{"compound": "H-Ge(100) surface (2×1, 1 H on each dimer atom)", "system": "etch step (*Ge)2(*GeH)Ge• + CH3Cl(g) → (*Ge)2(*GeH)GeCl + CH3(g) (the dangling bond taking Cl from CH3Cl), 1.28 nm² surface cell", "method": "transition-state theory on HSE06-D3(BJ)//r2SCAN+rVV10 with a ωB97M-V cluster correction", "remark": "r2SCAN+rVV10 missed its lab check on barriers; semilocal DFT tends to lower or remove radicals' barriers", "log₁₀ of the barrier-crossing rate (s⁻¹ per free site) from the gas phase at 25 °C and 1 Torr": -6.1, "log₁₀ of the barrier-crossing rate (s⁻¹ per free site) from the gas phase at 250 °C and 1 Torr": -1.9, "log₁₀ of the barrier-crossing rate (s⁻¹ per free site) from the gas phase at 600 °C and 1 Torr": 0.6, "log10 k (k in s⁻¹, reaction from the adsorbed state, 25 °C)": -0.8, "log10 k (k in s⁻¹, reaction from the adsorbed state, 250 °C)": 5.0, "log10 k (k in s⁻¹, reaction from the adsorbed state, 600 °C)": 8.2}
{"compound": "w-InN", "system": "Er at the In position, using elemental reference phases for the atomic chemical potentials", "method": "r2SCAN with HSE06 band edges", "remark": "an unsure finite-size correction; the guest's 4f shell is frozen; not checked against measurements", "defect formation enthalpy with the Fermi energy at midgap [eV]": -3.17, "stable charge state q at midgap EF [e]": 0.00}
{"compound": "amorphous La2O3", "system": "reaction La-O + NH3 → La-NH2 + H-O of one molecule with one La-O bond, at one 2.36 Å bond picked as typical, with the attacked La bonded to 6 O, and the leaving O to 4 La at angles of 100°, 120° and 133° to the bond, in the product", "method": "r2SCAN+rVV10", "remark": "a learned potential made the glass; other bonds change too; the attacked bond doesn't fully break", "La(attacked)–O(leaving) distance [angstrom]": 2.70, "r(La_attacked–N_molecule) [angstrom]": 2.67, "distance of the transferred hydrogen atom from the molecule's nitrogen atom [angstrom]": 3.01, "O(leaving)–H(transferred) distance [angstrom]": 1.00}
{"compound": "GaN(0001) with a mixed termination of 75% Ga–NH₂ and 25% Ga–NH₃, after Br replaces 8.6 × 10¹⁴ NH₂ per cm²", "system": "reaction NH2(surface) + HBr(g) → Br(surface) + NH3(g), 1.05 nm² surface cell", "method": "RPBE//r2SCAN+rVV10", "remark": "not checked against measurements; a rebuilt layer, which a real surface needn't reach; the polar slab has an unscreened field", "mean differential reaction energy over the range from zero to this coverage [eV]": -0.63}
{"compound": "clean anatase-TiO₂(101)", "system": "reaction SiH(NMe2)3 → SiH(NMe2)2* + NMe2* (dissociative adsorption), 1.16 nm² supercell", "method": "transition-state theory on r2SCAN+rVV10", "remark": "this method missed its lab check on barriers", "base-10 logarithm of the forward reaction rate constant (s⁻¹) from the adsorbed complex at 100 °C": 3.2, "base-10 logarithm of the forward reaction rate constant (s⁻¹) from the adsorbed complex at 200 °C": 5.2, "base-10 logarithm of the forward reaction rate constant (s⁻¹) from the adsorbed complex at 300 °C": 6.4, "base-10 logarithm of the forward reaction rate constant (s⁻¹) from the adsorbed complex at 400 °C": 7.3}
{"compound": "low-cristobalite SiO₂(101) with 4.9 F per nm²", "system": "ligand transfer F* + B(OCH3)3 → OCH3* + BF(OCH3)2, which hands OCH3 to a top Si atom (originally bonded to 3 O and 1 F), 1.63 nm² surface cell", "method": "r2SCAN+rVV10", "Bader charge of the reacting Si atom at the transition state [e]": 3.37, "Bader charge of the reacting F atom at the transition state [e]": -0.85, "Bader charge of the reacting B atom at the transition state [e]": 2.44, "Bader charge of the reacting O atom at the transition state [e]": -1.46}
{"compound": "inward diffusion of O at the N-terminated ε-TaN(10-11) surface", "system": "the most weakly bound atom of an adsorbed layer of 4.8 O atoms/nm² (4 per cell), with the others left on the surface, from its most stable site on the surface to that up to 2.15 Å deep", "method": "r2SCAN+rVV10 + harmonic transition-state theory on rescaled rev-vdW-DF2 geometries and vibrations", "remark": "not checked against measurements; the saddle leads to a state with a displaced host atom; the saddle leads to a state with another adatom moved", "decadic logarithm of the 200 °C rate coefficient in s⁻¹": -22.4, "decadic logarithm of the 300 °C rate coefficient in s⁻¹": -16.2, "decadic logarithm of the 400 °C rate coefficient in s⁻¹": -11.9}
{"compound": "a shorted capacitor of polar (Pca21) Hf0.5Zr0.5O2 (111) between Rh(111) electrodes", "system": "6 cation planes thick, ordered alloy, fcc Rh strained to fit the film, abrupt single-domain model, polarization counted from cubic fluorite, with 1/2 O added for each outermost cation at its top interface", "method": "RPBE on r2SCAN+rVV10 geometries", "remark": "not checked against measurements", "up-minus-down polarization difference in n-type SBH, averaged over both electrodes [eV]": 0.08, "excess energy of the P↑ state over the P↓ state [J/m2]": -0.38}
{"compound": "vapor-phase conversion of ReF₆ to Re((CH₃)₃CNH)F₅ by protonolysis with (CH₃)₃CNH₂ (byproduct HF)", "method": "PBE0-D3(BJ)//ωB97X-D3(BJ)", "remark": "the same calculation in ωB97M-V missed its lab check on activation energies; strong spin-orbit coupling is left out", "doublet TS enthalpy relative to isolated reactants (T = 298 K) [kJ/mol]": 40.8}
{"compound": "alpha-Al₂O₃", "space_group": "#167", "system": "La at the Al position next to Cu in an interstitial position, charge 0, spin 1/2, about C1 symmetry, nucleus: La with 9 O at 2.15 to 2.95 Å, part of the defect, 2.78 Å from the atom with the most spin", "method": "HSE06", "remark": "hardly checked against measurements for such a metal; this charge is never the stable one; the isotropic part lacks core polarization", "A_iso(¹³⁹La) [MHz]": 130, "anisotropic HF constant b of ¹³⁹La (defined by A∥ = a + 2b) [MHz]": 19.6}
{"compound": "atomic N (one atom) on free-standing graphene with a single-ring hexavacancy lined by 6 O atoms in place of its rim carbons", "system": "placed at its deepest site", "method": "HSE06-D3(BJ) on r2SCAN+rVV10 geometries", "remark": "bonds of the sheet break open; new bonds form within the sheet", "total spin magnetic moment [μ_B]": 1}
{"compound": "wurtzite AlN", "system": "Hf at the Al position next to Hf at the Al position, charge -1, spin 1/2, about Cs symmetry, nucleus: Al with 4 N at 1.85 to 1.91 Å, 3.34 Å from the atom with the most spin, mean of 2 alike", "method": "DD-PBE0 on HSE06 geometries", "spin density integrated over the atom's Voronoi cell [electrons]": 0.003}
{"compound": "cubic AlSb", "system": "H at the Sb position, neutral, H relaxed off-center, resembling a vacancy-interstitial pair", "method": "r²SCAN", "d(H–Al) for the nearest Al atom among the neighbours of H and of its original site [angstrom]": 1.60, "length of each of the 2nd through 3rd shortest H–Al contacts, counting neighbors of H and of its unrelaxed position [angstrom]": 2.96, "interatomic distance from H to each of its 2 nearest Sb among the neighbours of H and of its original site [angstrom]": 3.50, "d(H–Al) for the 4th closest Al atom among the neighbours of H and of its initial site [angstrom]": 3.50}
{"compound": "pristine (111) facet of Rh", "system": "ordered monolayer of the sulfonic acid C18H38O3S (R-SO3H → RSO3* + ½ H2, R = octadecyl), 2-molecule cell, 4.6 molecules/nm²", "method": "optB88-vdW on rev-vdW-DF2 geometries", "remark": "not checked against measurements", "monolayer formation energy per molecule from the uncoated substrate and the vapor (negative values favorable) [eV]": -3.36}
{"compound": "CSi", "space_group": "#186", "system": "C knock-on, single 67.5 eV recoil event, 4H structure, one of the nonequivalent lattice sites, 4-fold coordinated by Si, 192-atom simulation cell, T = 0 K, initial velocity along [0.01 0.04 -0.05 1] at 69° to a nearest-neighbor direction, aimed 0.1 Å wide of the Si atom 3.1 Å ahead", "method": "RPBE on r2SCAN geometries", "remark": "not checked against measurements", "max. PE over trajectory frames (perfect lattice taken as zero) [eV]": 48.82}
{"compound": "clean (110) facet of RuAl", "system": "ordered monolayer of the phosphonic acid C4H11O3P (R-PO(OH)2 → RPO3* + H2, R = butyl), 1-molecule cell, 3.99 molecules/nm²", "method": "rev-vdW-DF2", "remark": "r2SCAN+rVV10's magnetism here may be an artefact", "N_gauche in the tails [per cell]": 0, "mean number of adsorbate–substrate bonds [per molecule]": 4, "average O–Al bond length (molecule–surface) [angstrom]": 1.91, "average O–Ru bond length (molecule–surface) [angstrom]": 2.29}
{"compound": "SiH₃SiH₂SiH₂ adsorbed on the N(CH₃)₂-precovered Si-terminated NbSi₂(10-12) surface (3.9 N(CH₃)₂/nm²)", "system": "surface cell area 1.53 nm²", "method": "RPBE//rev-vdW-DF2", "remark": "the same calculation in rev-vdW-DF2 missed its lab check on clean surfaces; the layer rearranges into a higher form than its reference, and a lower one may exist; an adsorbate has partly split; an adsorbed state may be short-lived", "formation energy relative to SiH₄(g) and H₂(g) [eV]": 1.45, "change in adsorption energy relative to the clean surface (positive = weaker binding) [eV]": 1.88}
{"compound": "cubic O₃Sc₂", "system": "Zr at the Sc position next to Zr at the Sc position, charge 0, on the Sc site with 6 O at 2.08 to 2.16 Å, atom: O with 2 Sc at 2.05 to 2.16 Å and 2 Zr at 2.09 to 2.11 Å, 2.1 Å from the defect", "method": "PBEsol ΔSCF on r2SCAN geometries", "remark": "such values missed their lab check", "O 1s core-level binding energy shift from the defect-free crystal [eV]": 0.47}
{"compound": "a 2-atom Ag cluster on bare CoSi2(111), ending in a Si-Co-Si trilayer", "system": "lowest form found, unreacted with the surface", "method": "RPBE", "remark": "the same calculation in r2SCAN+rVV10 missed its lab check", "energy per atom to break the cluster up completely into isolated adatoms on the surface [eV]": -0.25, "single-atom removal energy, referenced to an isolated adatom on the surface [eV]": -0.50, "formation energy per metal atom (reference: bulk metal) [eV]": -0.11, "Eb/n relative to isolated gas-phase atoms (positive = bound) [eV]": 2.13}
{"compound": "rhombohedral Bi₂Se₃", "space_group": "#166", "system": "K in an interstitial position", "method": "r2SCAN+rVV10", "Bader charge of the K atom in charge state +1 [e]": 0.73}
{"compound": "baddeleyite-type HfO₂", "system": "Pb at the Hf position, charge +1, spin 1/2, about C1 symmetry, nucleus: O with 3 Hf at 2.04 to 2.16 Å, 2.66 Å from the atom with the most spin", "method": "PBEsol on HSE06 geometries", "remark": "the sign means little, as η is near 1", "¹⁷O nuclear quadrupole coupling e²Qq/h [MHz]": 1.08}
{"compound": "a shorted capacitor of polar (Pca21) Hf0.5Zr0.5O2 (001) between W(110) electrodes", "system": "8 cation planes thick, ordered alloy, bcc W strained to fit the film, single domain, polarization counted from cubic fluorite, with Ge in place of all the outermost cations at its top interface, at the bottom electrode", "method": "LDA on r2SCAN+rVV10 geometries", "remark": "the same calculation in r2SCAN+rVV10 missed its lab check; an interface reacted; includes any change in the interface's bonding", "switching-induced shift of the electron injection barrier (P away from minus toward the electrode) [eV]": -0.51}
{"compound": "gas-phase dissociative ionization e⁻ + SiCl3(OSiMe3) → SiCl2(OSiMe3) + Cl⁺ + 2 e⁻", "method": "CCSD(T)//ωB97X-D3(BJ)", "remark": "not checked against measurements", "0 K thermochemical threshold energy [eV]": 17.74}
{"compound": "CoCl₂(10-14) with a single extra CoCl₂ formula unit", "system": "reaction Co(CH3CN)2* + 2 Cl* → CoCl2(CH3CN)2(g) at the added Co atom (originally bonded to 4 Cl), 1.49 nm² surface cell", "method": "rev-vdW-DF2//r2SCAN+rVV10", "remark": "not checked against measurements", "E_des(etch product) [eV]": 1.51}